Relaxed structures from a DFT study of Ag substituting for Rh at the Σ3 (112)[1-10] symmetric tilt grain boundary in CsCl-type RhAl

They can include metastable forms and reference structures, such as a clean host or a free molecule. Learned potentials proposed many of the starting structures, and made any amorphous part.

A periodic cell (AgAl96Rh95), relaxed in r2SCAN with the first 24 atoms held:
192
Lattice="8.4246 5.159 0 -8.4246 5.159 0 0 0 29.5467" pbc="T T T"
Rh -2.107 2.631 0
Rh 2.106 2.631 0
Al -6.319 5.204 0
Al -2.106 5.204 0
Al 2.106 5.204 0
Al 6.318 5.204 0
Rh -2.106 7.79 0
Rh 2.106 7.79 0
Al 0 1.769 1.339
Al -4.212 6.928 1.339
Al 0 6.928 1.339
Al 4.212 6.928 1.339
Rh -4.213 4.329 1.374
Rh 0 4.329 1.374
Rh 4.213 4.329 1.374
Rh 0 9.488 1.374
Al 0 1.769 28.207
Rh -4.213 4.329 28.173
Rh 0 4.329 28.173
Rh 4.213 4.329 28.173
Al -4.212 6.928 28.207
Al 0 6.928 28.207
Al 4.212 6.928 28.207
Rh 0 9.488 28.173
Al -2.105 3.46 2.479
Al 2.107 3.46 2.479
Rh -6.318 6.054 2.509
Rh -2.105 6.054 2.509
Rh 2.107 6.053 2.509
Rh 6.319 6.053 2.509
Al -2.105 8.619 2.48
Al 2.106 8.619 2.479
Al 0.002 0.017 3.725
Al -4.21 5.177 3.725
Al 0.002 5.176 3.725
Al 4.214 5.176 3.725
Rh -4.211 2.591 3.771
Rh 0.002 2.59 3.774
Rh 4.214 2.591 3.773
Rh 0.001 7.749 3.774
Al -2.104 1.726 4.941
Al 2.109 1.726 4.942
Al -2.104 6.885 4.942
Al 2.109 6.885 4.941
Rh -6.316 4.31 4.951
Rh -2.103 4.31 4.951
Rh 2.108 4.309 4.953
Rh 6.321 4.309 4.953
Rh 0.004 0.86 6.172
Al -4.209 3.445 6.164
Al 0.004 3.447 6.171
Al 4.216 3.447 6.17
Rh -4.208 6.02 6.172
Rh 0.003 6.019 6.172
Rh 4.216 6.02 6.169
Al 0.003 8.605 6.171
Rh -2.101 2.579 7.382
Rh 2.111 2.579 7.385
Al -6.314 5.159 7.38
Al -2.101 5.159 7.38
Al 2.111 5.16 7.382
Al 6.323 5.16 7.382
Rh -2.102 7.738 7.386
Rh 2.11 7.737 7.381
Al 0.006 1.712 8.591
Rh -4.207 4.293 8.577
Rh 0.004 4.302 8.593
Rh 4.218 4.299 8.591
Al -4.207 6.876 8.598
Al 0.006 6.872 8.591
Al 4.218 6.869 8.59
Rh 0.007 9.46 8.593
Al -2.101 3.435 9.823
Al 2.116 3.435 9.824
Rh -6.306 6.006 9.815
Rh -2.106 6.007 9.815
Rh 2.114 6.009 9.815
Rh 6.324 6.008 9.815
Al -2.103 8.594 9.824
Al 2.115 8.594 9.822
Rh 0.001 2.571 10.981
Al -4.205 5.126 10.991
Al 0.003 5.14 11.043
Al 4.219 5.141 11.034
Rh -4.205 7.72 11.024
Rh 0.014 7.73 10.982
Rh 4.22 7.728 10.989
Al 0.011 10.3 11.043
Al -2.093 1.702 12.288
Al 2.06 1.725 12.263
Rh -6.291 4.274 12.267
Rh -2.117 4.273 12.266
Rh 2.11 4.267 12.258
Rh 6.331 4.267 12.259
Al -2.043 6.884 12.262
Al 2.11 6.862 12.289
Rh 0.009 0.835 13.393
Al -4.203 3.31 13.429
Al -0.003 3.397 13.43
Al 4.22 3.46 13.443
Rh 0.01 5.994 13.392
Rh 4.222 5.981 13.391
Al 0.02 8.556 13.43
Ag -4.203 5.99 13.453
Rh -2.1 2.538 14.778
Rh 2.087 2.553 14.771
Al -6.384 5.108 14.822
Al -2.019 5.108 14.822
Al 2.112 5.124 14.781
Al 6.333 5.124 14.781
Rh -2.065 7.712 14.769
Rh 2.123 7.697 14.778
Al -4.204 3.401 16.114
Al 0.014 3.397 16.121
Al 4.221 3.379 16.122
Al 0.003 8.556 16.121
Rh -0.006 0.843 16.164
Rh -4.204 5.979 16.175
Rh 0.024 6.002 16.164
Rh 4.221 5.992 16.151
Al -2.107 1.706 17.265
Al 2.114 1.706 17.254
Rh -6.317 4.269 17.296
Rh -2.093 4.269 17.297
Rh 2.117 4.271 17.295
Rh 6.323 4.271 17.296
Al -2.099 6.865 17.253
Al 2.123 6.865 17.265
Al -4.206 5.149 18.513
Al 0.011 5.148 18.511
Al 4.219 5.15 18.507
Al 0.003 10.307 18.511
Rh -4.205 2.577 18.556
Rh 0.007 2.575 18.557
Rh -4.205 7.738 18.56
Rh 0.007 7.734 18.557
Al -2.098 3.438 19.728
Al 2.113 3.439 19.725
Rh -6.313 6.013 19.734
Rh -2.1 6.014 19.734
Rh 2.113 6.015 19.738
Rh 6.323 6.015 19.738
Al -2.1 8.598 19.725
Al 2.11 8.597 19.728
Al 0.006 1.718 20.954
Rh -4.207 4.304 20.956
Rh 0.006 4.304 20.956
Rh 4.217 4.306 20.957
Al -4.207 6.878 20.954
Al 0.005 6.877 20.954
Al 4.217 6.877 20.956
Rh 0.004 9.463 20.956
Rh -2.102 2.585 22.167
Rh 2.111 2.584 22.165
Al -6.314 5.164 22.165
Al -2.102 5.164 22.165
Al 2.111 5.164 22.166
Al 6.322 5.164 22.166
Rh -2.102 7.743 22.165
Rh 2.111 7.744 22.167
Rh 0.003 0.864 23.375
Al -4.209 3.451 23.378
Al 0.003 3.45 23.376
Al 4.216 3.45 23.376
Rh -4.209 6.023 23.375
Rh 0.004 6.023 23.375
Rh 4.216 6.023 23.376
Al 0.003 8.609 23.376
Al -2.104 1.729 24.606
Al 2.109 1.729 24.605
Rh -6.317 4.313 24.596
Rh -2.103 4.313 24.596
Rh 2.109 4.313 24.596
Rh 6.321 4.313 24.596
Al -2.104 6.888 24.605
Al 2.109 6.888 24.606
Al 0.002 0.019 25.822
Rh -4.211 2.593 25.774
Rh 0.001 2.593 25.774
Rh 4.214 2.592 25.773
Al -4.211 5.178 25.822
Al 0.002 5.178 25.822
Al 4.214 5.178 25.822
Rh 0.001 7.751 25.773
Rh -6.318 6.055 27.038
Rh -2.105 6.055 27.038
Rh 2.107 6.054 27.038
Rh 6.32 6.055 27.038
Al -2.106 3.461 27.068
Al 2.107 3.461 27.068
Al -2.105 8.62 27.067
Al 2.107 8.62 27.067

A periodic cell (AgAl96Rh95), relaxed in r2SCAN with the first 24 atoms held:
192
Lattice="8.4246 5.159 0 -8.4246 5.159 0 0 0 29.5467" pbc="T T T"
Rh -2.107 2.631 0
Rh 2.106 2.631 0
Al -6.319 5.204 0
Al -2.106 5.204 0
Al 2.106 5.204 0
Al 6.318 5.204 0
Rh -2.106 7.79 0
Rh 2.106 7.79 0
Al 0 1.769 1.339
Al -4.212 6.928 1.339
Al 0 6.928 1.339
Al 4.212 6.928 1.339
Rh -4.213 4.329 1.374
Rh 0 4.329 1.374
Rh 4.213 4.329 1.374
Rh 0 9.488 1.374
Al 0 1.769 28.207
Rh -4.213 4.329 28.173
Rh 0 4.329 28.173
Rh 4.213 4.329 28.173
Al -4.212 6.928 28.207
Al 0 6.928 28.207
Al 4.212 6.928 28.207
Rh 0 9.488 28.173
Al -2.106 3.459 2.477
Al 2.107 3.46 2.478
Rh -6.318 6.053 2.507
Rh -2.106 6.053 2.506
Rh 2.107 6.053 2.507
Rh 6.319 6.053 2.507
Al -2.106 8.619 2.478
Al 2.106 8.619 2.478
Al 0.001 0.017 3.724
Al -4.211 5.176 3.723
Al 0.002 5.176 3.722
Al 4.214 5.176 3.724
Rh -4.212 2.59 3.771
Rh 0.001 2.59 3.771
Rh 4.213 2.59 3.771
Rh 0.001 7.749 3.771
Al -2.105 1.725 4.939
Al 2.107 1.725 4.939
Rh -6.317 4.309 4.949
Rh -2.105 4.309 4.945
Rh 2.108 4.309 4.949
Rh 6.32 4.309 4.948
Al -2.105 6.884 4.938
Al 2.108 6.884 4.939
Rh 0.002 0.859 6.17
Al -4.21 3.445 6.166
Al 0.002 3.445 6.166
Al 4.215 3.446 6.167
Rh -4.21 6.018 6.168
Rh 0.003 6.018 6.167
Rh 4.214 6.018 6.17
Al 0.002 8.605 6.167
Rh -2.103 2.579 7.375
Rh 2.109 2.579 7.377
Al -6.315 5.158 7.378
Al -2.103 5.154 7.367
Al 2.109 5.158 7.378
Al 6.321 5.158 7.378
Rh -2.103 7.738 7.375
Rh 2.109 7.738 7.377
Al 0.004 1.711 8.59
Rh -4.209 4.296 8.585
Rh 0.004 4.295 8.585
Rh 4.216 4.299 8.588
Al -4.211 6.871 8.584
Al 0.007 6.87 8.584
Al 4.216 6.87 8.59
Rh 0.004 9.458 8.588
Al -2.101 3.427 9.818
Al 2.108 3.432 9.815
Rh -6.313 6.008 9.808
Rh -2.102 5.998 9.785
Rh 2.11 6.008 9.808
Rh 6.323 6.006 9.807
Al -2.101 8.596 9.817
Al 2.114 8.591 9.815
Rh 0.003 2.565 10.991
Al -4.201 5.142 11.031
Al -0.001 5.141 11.031
Al 4.222 5.142 11.038
Rh -4.206 7.731 10.977
Rh 0.004 7.73 10.977
Rh 4.22 7.724 10.991
Al 0 10.301 11.037
Rh -6.294 4.269 12.241
Rh 2.094 4.269 12.241
Al -2.1 6.832 12.201
Al -2.1 1.685 12.284
Al 2.113 1.697 12.286
Rh 6.325 4.234 12.289
Rh -2.1 4.254 12.255
Al 2.112 6.856 12.286
Rh 0.012 0.82 13.392
Al -4.206 3.391 13.428
Al 0.006 3.39 13.428
Al 4.146 3.41 13.388
Rh -4.182 6.01 13.376
Rh -0.016 6.01 13.376
Rh 4.214 5.979 13.393
Al 0.079 8.569 13.387
Rh -2.098 2.531 14.774
Rh 2.111 2.554 14.774
Al -2.098 5.042 14.773
Al -6.276 5.137 14.774
Al 2.08 5.137 14.773
Al 6.326 5.179 14.774
Ag -2.098 7.654 14.773
Rh 2.118 7.713 14.774
Al -4.206 3.393 16.118
Al 0.006 3.392 16.118
Rh 0.011 0.822 16.155
Al 4.146 3.412 16.159
Rh -4.182 6.012 16.171
Rh -0.017 6.012 16.171
Rh 4.214 5.982 16.155
Al 0.079 8.571 16.159
Al -2.1 1.687 17.263
Al 2.112 1.698 17.261
Rh 6.324 4.236 17.259
Rh -6.294 4.27 17.306
Rh -2.101 4.256 17.292
Rh 2.093 4.27 17.306
Al -2.101 6.834 17.346
Al 2.112 6.857 17.261
Al -4.201 5.143 18.516
Al -0.001 5.143 18.516
Al 4.222 5.144 18.509
Al -0.001 10.303 18.51
Rh 0.003 2.567 18.556
Rh -4.206 7.732 18.57
Rh 0.004 7.732 18.57
Rh 4.22 7.726 18.556
Al -2.101 3.428 19.729
Al 2.107 3.434 19.732
Rh -6.314 6.009 19.739
Rh 2.11 6.01 19.739
Rh 6.323 6.008 19.74
Al -2.102 8.597 19.73
Al 2.114 8.593 19.732
Rh -2.102 6 19.762
Al 0.004 1.713 20.957
Rh -4.209 4.297 20.961
Rh 0.004 4.297 20.961
Rh 4.216 4.301 20.959
Al -4.211 6.872 20.963
Al 0.006 6.872 20.963
Al 4.216 6.872 20.957
Rh 0.003 9.459 20.959
Rh -2.103 2.581 22.172
Rh 2.109 2.58 22.17
Al -6.315 5.159 22.169
Al -2.103 5.155 22.18
Al 2.109 5.159 22.169
Al 6.321 5.159 22.169
Rh -2.103 7.739 22.172
Rh 2.109 7.739 22.17
Rh 0.003 0.86 23.377
Al -4.21 3.446 23.38
Al 0.002 3.446 23.38
Al 4.214 3.447 23.379
Rh -4.211 6.019 23.379
Rh 0.003 6.019 23.38
Rh 4.214 6.019 23.377
Al 0.002 8.606 23.379
Al -2.105 1.726 24.608
Al 2.107 1.726 24.608
Rh -6.317 4.31 24.598
Rh -2.105 4.31 24.602
Rh 2.108 4.31 24.598
Rh 6.32 4.31 24.599
Al -2.105 6.886 24.609
Al 2.108 6.885 24.608
Al 0.001 0.017 25.823
Rh -4.212 2.591 25.776
Rh 0.001 2.59 25.776
Rh 4.213 2.591 25.776
Al -4.212 5.176 25.824
Al 0.002 5.176 25.824
Al 4.214 5.176 25.823
Rh 0.001 7.75 25.776
Rh -6.318 6.054 27.039
Rh -2.106 6.054 27.04
Rh 2.107 6.053 27.039
Rh 6.319 6.054 27.039
Al -2.106 3.46 27.07
Al 2.107 3.46 27.069
Al -2.105 8.619 27.069
Al 2.106 8.619 27.069

A periodic cell (AgAl96Rh95), relaxed in r2SCAN with the first 24 atoms held:
192
Lattice="8.4246 5.159 0 -8.4246 5.159 0 0 0 29.5467" pbc="T T T"
Rh -2.107 2.631 0
Rh 2.106 2.631 0
Al -6.319 5.204 0
Al -2.106 5.204 0
Al 2.106 5.204 0
Al 6.318 5.204 0
Rh -2.106 7.79 0
Rh 2.106 7.79 0
Al 0 1.769 1.339
Al -4.212 6.928 1.339
Al 0 6.928 1.339
Al 4.212 6.928 1.339
Rh -4.213 4.329 1.374
Rh 0 4.329 1.374
Rh 4.213 4.329 1.374
Rh 0 9.488 1.374
Al 0 1.769 28.207
Rh -4.213 4.329 28.173
Rh 0 4.329 28.173
Rh 4.213 4.329 28.173
Al -4.212 6.928 28.207
Al 0 6.928 28.207
Al 4.212 6.928 28.207
Rh 0 9.488 28.173
Al -2.105 3.461 2.478
Al 2.107 3.461 2.478
Rh -6.318 6.054 2.509
Rh -2.105 6.056 2.505
Rh 2.107 6.054 2.509
Rh 6.319 6.055 2.508
Al -2.105 8.621 2.478
Al 2.107 8.62 2.478
Al 0.002 0.019 3.724
Al -4.21 5.178 3.723
Al 0.002 5.178 3.723
Al 4.215 5.178 3.724
Rh -4.212 2.592 3.773
Rh 0.003 2.592 3.773
Rh 4.213 2.593 3.772
Rh 0.002 7.752 3.772
Al -2.103 1.73 4.939
Al 2.109 1.728 4.942
Rh -2.103 4.316 4.944
Rh 6.322 4.313 4.949
Al -2.103 6.886 4.933
Al 2.109 6.887 4.942
Rh -6.316 4.312 4.951
Rh 2.109 4.312 4.951
Rh 0.004 0.863 6.174
Al 4.215 3.449 6.168
Al -4.209 3.451 6.169
Al 0.004 3.451 6.169
Rh -4.209 6.021 6.171
Rh 0.005 6.021 6.171
Rh 4.216 6.022 6.174
Al 0.005 8.609 6.168
Rh -2.101 2.593 7.37
Rh 2.112 2.585 7.383
Al -6.313 5.162 7.38
Al -2.101 5.162 7.378
Al 2.112 5.162 7.38
Al 6.324 5.168 7.379
Rh -2.101 7.736 7.365
Rh 2.11 7.744 7.383
Al 0.002 1.719 8.591
Rh -4.204 4.304 8.595
Rh 0.004 4.303 8.595
Rh 4.224 4.3 8.592
Al -4.204 6.876 8.594
Al 0.005 6.876 8.594
Al 4.223 6.878 8.591
Rh 0.001 9.459 8.593
Al -2.099 3.437 9.818
Al 2.116 3.434 9.824
Rh -6.306 6.013 9.804
Rh -2.099 6.016 9.818
Rh 2.108 6.012 9.804
Rh 6.326 6.011 9.817
Al -2.098 8.579 9.768
Al 2.112 8.593 9.824
Rh -4.204 2.573 10.995
Rh 0.009 2.573 10.995
Al -4.208 5.148 11.041
Al 0.012 5.148 11.041
Al -8.367 5.166 11.016
Al 4.17 5.167 11.017
Rh -4.192 7.741 11.003
Rh -0.002 7.74 11.003
Al 2.112 1.699 12.295
Al -2.097 1.761 12.292
Rh -6.309 4.263 12.262
Rh -2.097 4.267 12.262
Rh 2.115 4.263 12.263
Ag 6.327 4.261 12.311
Al -2.097 6.796 12.303
Al 2.119 6.859 12.294
Rh 0.004 0.828 13.39
Al -4.207 3.389 13.442
Al 0.012 3.389 13.442
Rh -4.208 5.988 13.397
Rh 0.015 5.989 13.398
Rh 4.228 5.987 13.39
Al 4.158 3.362 13.481
Al 0.073 8.52 13.48
Rh -2.096 2.536 14.777
Rh 2.116 2.538 14.797
Al -6.309 5.121 14.784
Al -2.095 5.12 14.784
Al 2.118 5.121 14.784
Rh -2.095 7.697 14.799
Rh 2.119 7.697 14.797
Al 6.329 5.138 14.871
Al -4.204 3.397 16.124
Al 0.009 3.396 16.123
Al 4.223 3.394 16.137
Al 0.007 8.553 16.136
Rh 0.012 0.834 16.157
Rh -4.203 5.992 16.158
Rh 0.01 5.992 16.158
Rh 4.218 5.993 16.158
Al -2.098 1.706 17.268
Al 2.118 1.703 17.269
Rh -6.311 4.269 17.297
Rh -2.098 4.266 17.29
Rh 2.115 4.269 17.297
Rh 6.326 4.268 17.308
Al -2.097 6.857 17.268
Al 2.111 6.862 17.269
Al -4.205 5.146 18.509
Al 0.007 5.146 18.509
Al 4.216 5.147 18.514
Al 0.01 10.306 18.513
Rh 0.008 2.572 18.557
Rh -4.203 7.73 18.562
Rh 0.006 7.731 18.562
Rh 4.22 7.731 18.557
Al -2.099 3.436 19.727
Al 2.113 3.437 19.728
Rh -6.312 6.012 19.739
Rh -2.1 6.008 19.738
Rh 2.112 6.012 19.739
Rh 6.325 6.011 19.738
Al -2.099 8.592 19.736
Al 2.113 8.596 19.728
Al 0.006 1.716 20.956
Rh -4.207 4.301 20.957
Rh 0.006 4.301 20.957
Rh 4.218 4.302 20.959
Al -4.207 6.873 20.958
Al 0.006 6.873 20.958
Al 4.218 6.875 20.956
Rh 0.006 9.461 20.959
Rh -2.101 2.582 22.166
Rh 2.111 2.582 22.168
Al -6.313 5.161 22.168
Al -2.101 5.16 22.168
Al 2.111 5.161 22.168
Al 6.323 5.161 22.168
Rh -2.101 7.74 22.169
Rh 2.111 7.741 22.168
Rh 0.004 0.862 23.377
Al -4.209 3.448 23.378
Al 0.004 3.448 23.378
Al 4.216 3.448 23.378
Rh -4.208 6.02 23.377
Rh 0.004 6.02 23.376
Rh 4.216 6.021 23.377
Al 0.004 8.607 23.378
Al -2.103 1.727 24.606
Al 2.109 1.727 24.606
Rh -6.316 4.311 24.597
Rh -2.103 4.311 24.596
Rh 2.109 4.311 24.597
Rh 6.321 4.311 24.597
Al -2.103 6.886 24.607
Al 2.109 6.886 24.607
Al 0.002 0.018 25.823
Rh -4.211 2.592 25.774
Rh 0.002 2.592 25.774
Rh 4.214 2.592 25.774
Al -4.21 5.177 25.823
Al 0.002 5.177 25.823
Al 4.214 5.177 25.823
Rh 0.002 7.751 25.775
Rh -6.317 6.054 27.039
Rh -2.105 6.054 27.039
Rh 2.107 6.054 27.039
Rh 6.319 6.054 27.039
Al -2.105 3.461 27.068
Al 2.107 3.461 27.068
Al -2.105 8.62 27.068
Al 2.107 8.62 27.068

A slab (AgAl96Rh95), relaxed in r2SCAN with the first 24 atoms held:
192
Lattice="8.4246 5.159 0 -8.4246 5.159 0 0 0 41.01" pbc="T T F"
Rh -4.213 4.344 18.525
Rh 0 4.344 18.525
Rh 4.213 4.344 18.525
Rh 0 9.503 18.525
Al 0 1.785 18.557
Al -4.212 6.944 18.557
Al 0 6.944 18.557
Al 4.212 6.944 18.557
Rh -2.107 2.648 19.896
Rh 2.106 2.648 19.896
Al -6.319 5.22 19.896
Al -2.106 5.22 19.896
Al 2.106 5.22 19.896
Al 6.318 5.22 19.896
Rh -2.106 7.807 19.896
Rh 2.106 7.807 19.896
Al 0 1.784 21.236
Al -4.212 6.943 21.236
Al 0 6.943 21.236
Al 4.212 6.943 21.236
Rh -4.213 4.344 21.27
Rh 0 4.344 21.27
Rh 4.213 4.344 21.27
Rh 0 9.503 21.27
Ag 4.204 5.908 6.336
Al 4.202 3.309 6.532
Al -0.001 3.429 6.51
Al -4.222 3.515 6.503
Al -0.019 8.588 6.51
Rh -0.012 0.83 6.583
Rh -4.221 5.992 6.594
Rh -0.005 5.989 6.583
Al 2.089 1.67 7.516
Al -2.106 6.829 7.516
Al 2.056 6.852 7.549
Al -2.074 1.692 7.55
Rh 2.135 4.255 7.639
Rh 6.27 4.254 7.639
Rh -6.328 4.225 7.652
Rh -2.116 4.224 7.653
Rh 0.005 2.577 8.913
Al -4.222 5.148 8.868
Al 4.203 5.127 8.886
Al -0.009 5.158 8.855
Al 8.415 5.158 8.856
Rh -4.222 7.723 8.924
Rh -0.024 7.736 8.913
Rh 4.202 7.681 8.861
Al -2.119 3.442 10.033
Al 2.101 3.443 10.04
Al -2.118 8.601 10.04
Al 2.102 8.601 10.033
Rh -6.326 6.026 10.1
Rh -2.116 6.027 10.099
Rh 2.103 6.027 10.089
Rh 6.304 6.027 10.088
Al -0.007 1.725 11.293
Rh -4.22 4.303 11.303
Rh -0.005 4.306 11.299
Rh 4.205 4.3 11.316
Al -4.219 6.879 11.304
Al -0.007 6.884 11.293
Al 4.205 6.887 11.286
Rh -0.011 9.465 11.299
Rh -2.113 2.602 12.513
Rh 2.1 2.602 12.524
Al -6.325 5.175 12.5
Al -2.112 5.176 12.5
Al 2.098 5.176 12.5
Al 6.313 5.176 12.5
Rh -2.113 7.761 12.524
Rh 2.1 7.762 12.513
Rh -0.006 0.877 13.72
Al -4.217 3.462 13.721
Al -0.005 3.464 13.72
Al 4.207 3.463 13.728
Rh -4.218 6.037 13.726
Rh -0.005 6.036 13.72
Rh 4.207 6.037 13.718
Al -0.005 8.623 13.72
Al -2.11 1.745 14.946
Al 2.102 1.745 14.95
Rh -6.322 4.33 14.942
Rh -2.11 4.33 14.942
Rh 2.102 4.332 14.944
Rh 6.315 4.332 14.945
Al -2.11 6.904 14.949
Al 2.102 6.904 14.946
Rh -4.215 2.608 16.122
Rh -0.003 2.608 16.122
Rh 4.21 2.609 16.126
Rh -0.002 7.767 16.122
Al -0.003 0.035 16.169
Al -4.215 5.193 16.17
Al -0.003 5.193 16.169
Al 4.21 5.194 16.169
Al -2.107 3.477 17.413
Al 2.105 3.477 17.413
Rh -6.32 6.069 17.387
Rh -2.107 6.069 17.387
Rh 2.104 6.07 17.387
Rh 6.317 6.07 17.387
Al -2.107 8.636 17.413
Al 2.105 8.636 17.413
Al -2.107 3.476 22.377
Al 2.105 3.476 22.377
Rh -6.32 6.069 22.407
Rh -2.107 6.069 22.407
Rh 2.105 6.069 22.407
Rh 6.317 6.069 22.407
Al -2.107 8.635 22.377
Al 2.105 8.635 22.377
Al -0.002 0.034 23.624
Al -4.215 5.193 23.624
Al -0.002 5.193 23.624
Al 4.21 5.193 23.624
Rh -4.214 2.609 23.671
Rh -0.002 2.608 23.671
Rh 4.21 2.609 23.671
Rh -0.002 7.768 23.671
Al -2.109 1.744 24.841
Al 2.103 1.744 24.841
Al -2.109 6.903 24.841
Al 2.103 6.902 24.841
Rh -6.321 4.328 24.851
Rh -2.109 4.327 24.851
Rh 2.103 4.327 24.851
Rh 6.316 4.327 24.851
Rh -0.004 0.881 26.07
Al -4.216 3.466 26.074
Al -0.004 3.466 26.074
Al 4.208 3.466 26.074
Rh -4.216 6.04 26.07
Rh -0.004 6.04 26.071
Rh 4.208 6.04 26.07
Al -0.004 8.625 26.074
Rh -2.111 2.597 27.28
Rh 2.101 2.597 27.28
Al -6.323 5.177 27.281
Al -2.111 5.177 27.281
Al 2.101 5.177 27.281
Al 6.313 5.177 27.281
Rh -2.111 7.756 27.28
Rh 2.101 7.756 27.28
Al -0.006 1.733 28.509
Rh -4.218 4.32 28.489
Rh -0.006 4.32 28.489
Rh 4.206 4.32 28.489
Al -4.218 6.892 28.509
Al -0.006 6.892 28.509
Al 4.207 6.892 28.509
Rh -0.006 9.479 28.489
Al -2.112 3.443 29.713
Al 2.1 3.443 29.713
Rh -6.325 6.022 29.702
Rh -2.113 6.022 29.702
Rh 2.1 6.022 29.702
Rh 6.312 6.022 29.702
Al -2.112 8.602 29.713
Al 2.1 8.602 29.713
Rh -4.219 2.586 30.906
Rh -0.007 2.586 30.906
Rh 4.205 2.586 30.906
Rh -0.007 7.745 30.906
Al -0.007 0.004 30.971
Al -4.219 5.163 30.971
Al -0.007 5.163 30.971
Al 4.205 5.163 30.971
Rh -6.326 4.291 32.092
Rh -2.113 4.291 32.092
Rh 2.099 4.291 32.092
Rh 6.311 4.291 32.092
Al -2.113 1.717 32.15
Al 2.099 1.717 32.15
Al -2.113 6.876 32.15
Al 2.099 6.876 32.15
Rh -0.005 0.795 33.356
Rh -4.217 5.954 33.356
Rh -0.005 5.954 33.356
Rh 4.207 5.954 33.356
Al -4.218 3.398 33.481
Al -0.006 3.398 33.481
Al 4.206 3.398 33.481
Al -0.006 8.557 33.481
Rh -2.111 2.557 34.419
Rh 2.101 2.557 34.419
Rh -2.111 7.716 34.42
Rh 2.101 7.716 34.42
Al -6.324 5.146 34.494
Al -2.111 5.146 34.494
Al 2.101 5.146 34.494
Al 6.313 5.146 34.494
